Computed values

With r2SCAN+rVV10, we obtain for the band of the antisymmetric deformation of CH3 bonded to Si (4 modes per cell) at the reacting site after the step O-H* + SiMe3(NEt2) → O-SiMe2(NEt2)* + CH4 on α-cristobalite SiO2(101) with a single-silanol density of 4.9 nm⁻² (1.6 nm² per periodic cell) (remark: not checked against measurements; the product may have lower forms) an absolute IR intensity A per cell (E-field perpendicular to the surface) of 6.8 km/mol.